Calculated properties

* I4mm Pb2ZrTiO6(100) [perovskite (110)] on F-43m GaP(100): r²SCAN+rVV10 interfacial work of separation 1.52 J/m^2, d_min (film–substrate) 1.81 Å, interface dipole barrier -1.06 eV
* Pm-3n V3Sn(100) on Pnma GeS(001): r²SCAN+rVV10 d_min (film–substrate) 2.26 Å, interface dipole barrier -0.920 eV
* Zr/SiGe(100) contact: r²SCAN with HSE06 band edges n-type barrier height 0.309 eV, p-type barrier height 0.725 eV
* triclinic Nb2Se9(010) grown on monoclinic Ga2O3(100): r²SCAN+rVV10 interfacial work of separation 0.301 J/m^2, d_min (film–substrate) 2.58 Å, interface dipole barrier -0.485 eV
* tetragonal CdGeAs2(110) grown on InSe(0001) (P63/mmc): r²SCAN+rVV10 interfacial work of separation 0.205 J/m^2, d_min (film–substrate) 3.36 Å, interface dipole barrier 0.0193 eV
* hexagonal Tm(0001) grown on trigonal Pr2O3(0001), coincidence cell 2: r²SCAN+rVV10 d_min (film–substrate) 2.14 Å, interface dipole barrier 1.43 eV
* Cu3Au-type NbIr3(110) grown on monoclinic Al2O3(100): r²SCAN+rVV10 d_min (film–substrate) 2.21 Å, interface dipole barrier 0.850 eV
* GaN/TaO2.14N0.24 interface: r²SCAN with hybrid band edges (remark: a learned potential made the glass; this method failed a lab check: barrier for electrons) conduction band offset (TaO2.14N0.24 minus GaN) 1.09 eV
* tetragonal CaMoO4(001) deposited on monoclinic BiVO4(010): r²SCAN+rVV10 with HSE06 band edges valence band offset ΔE_v (positive if lower in BiVO4) -1.21 eV, conduction band offset ΔE_c (positive if lower in BiVO4) 0.475 eV
* tetragonal BaAu2O4(100) deposited on orthorhombic AgCu2PS4(110): r²SCAN+rVV10 with HSE06 band edges valence band offset ΔE_v (positive if lower in AgCu2PS4) -0.931 eV, conduction band offset ΔE_c (positive if lower in AgCu2PS4) -0.419 eV
* α-Ta(100) grown on orthorhombic AlInN2(010) [wurtzite (10-10)]: r²SCAN+rVV10 (remark: this method failed a lab check: work of separation) interfacial work of separation 3.17 J/m^2
* Sb(0001) on TiO2(101) (rutile structure): r²SCAN+rVV10 (remark: this method failed a lab check: a work of adhesion's change between two substrates) interfacial work of separation 0.300 J/m^2, W_ad (capped at 2γ_metal) 0.301 J/m^2, contact angle 90.0 deg
* tetragonal PbTiO3(100) contacted by bct In(101): r²SCAN+rVV10 with HSE06 band edges (remark: this method failed a lab check: a barrier's change between two metals on one substrate) n-type barrier height 0.413 eV, p-type barrier height 2.44 eV
* tetragonal BaHfN2(001) deposited on tetragonal HgCdTe2(001) [zincblende (100)]: r²SCAN+rVV10 with HSE06 band edges valence band offset ΔE_v (positive if lower in HgCdTe2) 0.964 eV, conduction band offset ΔE_c (positive if lower in HgCdTe2) 2.67 eV
* orthorhombic TiSi(001) grown on orthorhombic Cd2GeAs4(100): r²SCAN+rVV10 (remark: this method failed a lab check: work of separation) interfacial work of separation 1.66 J/m^2
* M'-type GdTaO4(001) deposited on trigonal SrSb2O6(10-12): r²SCAN+rVV10 with HSE06 band edges (remark: 4f levels left out) valence band offset ΔE_v (positive if lower in SrSb2O6) 0.410 eV, conduction band offset ΔE_c (positive if lower in SrSb2O6) 1.16 eV
* monolayer BiOBr on W(110): r²SCAN+rVV10 W_ad (unrelaxed) 0.601 J/m^2, out-of-plane spacing between the 2D layer and the electrode 2.68 Å, WF of the contact 4.91 eV, vacuum-level shift ΔE_vac upon sheet adsorption -0.608 eV
* orthorhombic Pb2OClF(001) deposited on tetragonal GeO2(110): r²SCAN+rVV10 with HSE06 band edges valence band offset ΔE_v (positive if lower in GeO2) 0.863 eV, conduction band offset ΔE_c (positive if lower in GeO2) 0.450 eV
* chalcopyrite CuInTe2(001) grown on cubic Si(100): r²SCAN+rVV10 d_min (film–substrate) 2.36 Å
* orthorhombic perovskite SrRuO3(010) grown on Cu3Au-type VIr3(100): r²SCAN+rVV10 interfacial work of separation 5.06 J/m^2, d_min (film–substrate) 1.83 Å, Φ(SrRuO3) − Φ(VIr3) -0.581 eV
* monolayer GeS on Rh(110): r²SCAN+rVV10 with HSE06 band edges (remark: the sheet didn't stay whole; this method failed a lab check: a barrier's change between two contacts, against spectra) n-type barrier height 0.974 eV, p-type barrier height 1.43 eV
* CuNiTi (I4mm, No. 107): DFT-r2SCAN total magnetic moment per atom 0.00 μB per atom
* rhombohedral LaAlO3(10-14) deposited on tetragonal CuGaSe2(110): r²SCAN+rVV10 with HSE06 band edges valence band offset ΔE_v (positive if lower in CuGaSe2) -3.27 eV, conduction band offset ΔE_c (positive if lower in CuGaSe2) 0.605 eV
* trigonal CaO2H2(0001) contacted by tetragonal YB4(100): r²SCAN+rVV10 with HSE06 band edges (remark: this method failed a lab check: a barrier's change between two metals on one substrate) n-type barrier height 2.02 eV, p-type barrier height 4.13 eV
* Tl(0001)/anatase-structured TiO2(101): r²SCAN+rVV10 (remark: this method failed a lab check: a work of adhesion's change between two substrates) interfacial work of separation 0.530 J/m^2, W_ad (capped at 2γ_metal) 0.526 J/m^2, contact angle 83.1 deg
* single-layer arsenene/IrTe2: r²SCAN+rVV10 with HSE06 band edges (remark: this method failed a lab check: a barrier's change between two contacts, against spectra) n-type barrier height 0.961 eV, p-type barrier height 1.14 eV
* GaCa3As3 (Pnma, No. 62): HSE06 with spin-orbit coupling where it matters, averaged at 300 K, over all directions HSE06 mean hole effective mass m_h* 0.40 mₑ
* chalcopyrite-type CuPN2(100) deposited on hexagonal WSe2(0001): r²SCAN+rVV10 with HSE06 band edges valence band offset ΔE_v (positive if lower in WSe2) -1.03 eV, conduction band offset ΔE_c (positive if lower in WSe2) 0.843 eV
* 2D heterostructure GaSe/WSe2: HSE06 with r²SCAN's spin-orbit shift calculated band gap E_g of WSe2 1.72 eV, calculated band gap E_g of GaSe 2.98 eV
* film of BeGa on Al2O3: r²SCAN with HSE06 band edges (remark: a learned potential made the glass; doubtful) p-type barrier height 4.61 eV
* rhombohedral NdAlO3(10-14) deposited on trigonal SiO2(10-10): r²SCAN+rVV10 with HSE06 band edges (remark: 4f levels left out) valence band offset ΔE_v (positive if lower in SiO2) 1.47 eV, conduction band offset ΔE_c (positive if lower in SiO2) -0.719 eV
* tetragonal ZnGa2Te4(100) contacted by α-Al(100): r²SCAN+rVV10 with HSE06 band edges (remark: this method failed a lab check: a barrier's change between two metals on one substrate) n-type barrier height 0.675 eV, p-type barrier height 0.864 eV